dimer-reconstructed Si(100)-(2×1) surface with each dimer atom capped by one F, etch step (*Ge)SiF3 + *Ge-F → *Ge + *Ge + SiF4(g) (SiF4 leaving, with a neighbour's F; once the site has reacted with 2 F2; Ge in place of two of the site's Si neighbours), in-plane supercell area: 1.18 nm2
functional: HSE06-D3(BJ)//r2SCAN+rVV10
remark: r2SCAN+rVV10 missed its lab check on barriers
E$_{a}$: 0.62 eV
barrier for the reverse step, starting from the adsorbed products: 1.19 eV

OH-terminated amorphous SiO$_{2}$ (4.1 OH nm⁻²), reaction C2H3O2* + H* → AcOH at a full inhibitor layer of acetic acid (bound by AcOH + OH* → C2H3O2* + H2O; 3.4 per nm²), 1.45 nm² periodic slab model
functional: r2SCAN+rVV10
remark: this method missed its lab check on layers' densities and losses; one patch of a glass that a learned potential made; the slab has a lower form
E$_{a}$: 1.53 eV
reaction energy excluding product desorption: 0.83 eV
reaction energy ΔE, products fully separated: 1.66 eV
reaction energy for desorption of the gaseous product: 0.82 eV

amorphous HfO2 with 6.7 OH per nm², reaction C11H19O2* + H* → Hthd at a full inhibitor layer of 2,2,6,6-tetramethyl-3,5-heptanedione (enol) (bound by Hthd + OH* → C11H19O2* + H2O; 1.7 per nm²), 1.19 nm² cell
functional: rev-vdW-DF2//r2SCAN+rVV10
remark: r2SCAN+rVV10 missed its lab check on layers' densities and losses; one patch of a glass that a learned potential made
E$_{a}$: 1.21 eV
reaction energy excluding product desorption: 0.98 eV
reaction energy ΔE, products fully separated: 1.81 eV
reaction energy for desorption of the gaseous product: 0.83 eV

(111) surface of germanium with one Cl atop every top-layer Ge atom, etch step H(g) → H (on its neighbour Ge), with none of the surface's bonds parted (the first reaction of H• near the Ge-Ge back bond of (*Ge)3GeCl), in-plane supercell area: 1.25 nm2
functional: HSE06-D3(BJ)//r2SCAN+rVV10
remark: this method missed its lab check on barriers; a lower path may exist; another bond may react more easily; semilocal DFT tends to lower or remove radicals' barriers; the saddle may be that of another motion
activation energy from the adsorbed state: 0.16 eV
apparent activation barrier relative to the separated reactants: 0.14 eV
reverse barrier: 0.37 eV
highest overall barrier between any state and a later state on the energy profile: 0.16 eV

Si$_{0.5}$Ge$_{0.5}$(100)-(2×1) with one H per dimer atom, etch step (*Si)2(*SiH)GeH + H2O(g) → (*Si)2GeH(OH) + *SiH2 (H2O breaking the Ge-Si dimer bond), four-coordinate germanium site, initial bond distances 1.54 Å to hydrogen and 2.40, 2.41 and 2.44 Å to silicon, 1.22 nm² cell
functional: rev-vdW-DF2//r2SCAN+rVV10
remark: r2SCAN+rVV10 missed its lab check on barriers; one random arrangement of the alloy
activation energy from the adsorbed state: 1.43 eV
apparent activation barrier relative to the separated reactants: 1.21 eV
reverse barrier: 1.17 eV
highest overall barrier between any state and a later state on the energy profile: 1.43 eV

amorphous SiOCN with 11% H (modelled as Si40O40N18C10H14), reaction Si-O + NH3 → Si-NH2 + H-O of one molecule with one Si-O bond, at one 1.68 Å bond picked for a low transition state, with the attacked Si bonded to 2 O, 1 N and 1 C, and the leaving O to 2 Si at an angle of 153° to the bond
functional: rev-vdW-DF2 on r2SCAN+rVV10 geometries
remark: barely checked against measurements; the glass is a bond-switching model; other bonds change too; probably about 0.2 eV too low, to judge by coupled cluster on molecules; the highest of 2 saddles; includes the molecule's move from another atom, where it may react more easily
activation barrier ΔE‡ referenced to the molecule's most stable precursor state at the bond: 0.93 eV

a-Si$_{3}$N$_{4}$ surface bearing 4.3 NH$_{2}$ groups and 4.3 NH groups per nm², reaction MoF6 → MoF5* + F* (opening one of the surface's Si-N bonds), 1.16 nm² periodic slab model
functional: r2SCAN+rVV10
remark: this method missed its lab check on barriers; its edge-sharing tetrahedra may be unusually reactive; one patch of a glass that a learned potential made; the slab has a lower form
activation barrier from the adsorbed state: 0.59 eV
ΔE$_{TS}$ (vs. separated reactants): -0.64 eV

OH-terminated amorphous Al$_{2}$O$_{3}$ (7.2 OH nm⁻²), reaction O-[C3H9Si]* + Mo(NtBu)2(NMe2)2 → O-Mo(NtBu)2(NMe2)* + [C3H9Si]NMe2 (Mo(NtBu)2(NMe2)2 = bis(tert-butylimido)bis(dimethylamido)molybdenum) at a full inhibitor layer of (dimethylamino)trimethylsilane (bound by SiMe3(NMe2) + H* → SiC3H9* + C2H7N; 2.7 per nm²), 1.11 nm² periodic slab model
functional: rev-vdW-DF2//r2SCAN+rVV10
remark: not checked against measurements; crowded by its periodic images; one patch of a glass that a learned potential made; the slab has a lower form
activation barrier from the adsorbed state: 2.35 eV